Calculated properties

## tetragonal Y3Ag2In (space group No. 123)
PBEsol results
phonon-limited resistivity at 300 K: 44.4 μΩ cm